DFT results

RbKMg2BiSb (space group Aem2)
functional: DFT (r2SCAN)
remark: doubtful
hole mass (harmonic mean over directions): 0.489 m_e

Cu3Al3SeS5 (space group P31m), at the lattice parameters of Sc3Cu3SeS5
functional: r2SCAN+D3(BJ)
hole mass (harmonic mean over directions): 1.284 m_e

SnSi4O9 (space group C2), under 4.5 GPa pressure
functional: r2SCAN+rVV10
hole mass (harmonic mean over directions): 2.505 m_e

Pb5GeO8 (space group P-1), +2% biaxial strain in the (001) plane
functional: rev-vdW-DF2
remark: doubtful
hole mass (harmonic mean over directions): 1.652 m_e

GaBiAg2Se4 (space group P-1), P-1 site ordering
functional: DFT (r2SCAN)
hole mass (harmonic mean over directions): 0.680 m_e
energy relative to the C2/m order: -76.12 meV/atom

SiP2O7 (silicon pyrophosphate) (space group P63/m), under biaxial strain of -2% in the (0001) plane
functional: revTPSS
hole mass (harmonic mean over directions): 1.890 m_e
energy relative to the unstrained cell: 5.288 meV/atom
mean in-plane stress, positive in tension: -3.074 GPa

Zn4AtI7 (space group Cm)
functional: r2SCAN+rVV10
remark: doubtful
hole mass (harmonic mean over directions): 0.708 m_e

Zn2CaCs2S4 (space group C2/m)
functional: r2SCAN+SOC
remark: doubtful
hole mass (harmonic mean over directions): 0.882 m_e

PbRhTiLi (space group F-43m)
functional: TASK
hole mass (harmonic mean over directions): 0.684 m_e

beta-magnesium pyrovanadate, +1% axial strain along [010] at fixed cross-section
functional: DFT (PBEsol)
remark: doubtful
hole mass (harmonic mean over directions): 2.517 m_e

C2Cl4N3P (space group Cmcm), -3% uniaxial strain along [001]
functional: r2SCAN+rVV10
hole mass (harmonic mean over directions): 1.817 m_e
energy relative to the unstrained cell: 2.338 meV/atom
uniaxial stress, positive in tension: -1.480 GPa

LaMoO4 (space group I41/a)
functional: DFT (r2SCAN)
remark: doubtful
hole mass (harmonic mean over directions): 2.505 m_e

C6H4S4 (space group P21/c), at 3 GPa
functional: rVV10
hole mass (harmonic mean over directions): 1.616 m_e

ZrHf3O8 (space group P-1)
functional: DFT (PBEsol)
hole mass (harmonic mean over directions): 1.029 m_e
energy relative to the Pm order: -0.135 meV/atom

SnCd3Te3S (space group Cm), at the lattice parameters of Pb3SnTe3S
functional: DFT (r2SCAN)
remark: doubtful
hole mass (harmonic mean over directions): 0.562 m_e

TaBiSr2O6 (space group Amm2)
functional: DFT (PBEsol)
remark: doubtful
hole mass (harmonic mean over directions): 2.141 m_e

GaInZn2MgO6 (space group Pm), under biaxial strain of +1% in the (001) plane
functional: DFT (PBEsol)
hole mass (harmonic mean over directions): 0.839 m_e
energy relative to the unstrained cell: 1.994 meV/atom
mean in-plane stress, positive in tension: 2.815 GPa

Zn5PbSe6 (space group P3m1)
functional: r2SCAN+D3(BJ)
hole mass (harmonic mean over directions): 0.446 m_e

Mg8SeTe7 (space group Pmm2)
functional: DFT (LDA)
hole mass (harmonic mean over directions): 0.374 m_e

InCs2Cl5 (space group P4/mmm), +0.5% axial strain in the [100] direction
functional: DFT (PBEsol)
remark: doubtful
hole mass (harmonic mean over directions): 1.600 m_e

Al2Ga2As3Sb (space group P3m1)
functional: rSCAN
hole mass (harmonic mean over directions): 0.183 m_e

Pt2TiS6 (space group P-31m)
functional: DFT (LDA)
hole mass (harmonic mean over directions): 0.533 m_e

InO (indium monoxide) (space group P41212)
functional: GLLB-SC
hole mass (harmonic mean over directions): 4.706 m_e

Zn2SnCaO4 (space group P2/m)
functional: DFT (r2SCAN)
hole mass (harmonic mean over directions): 0.501 m_e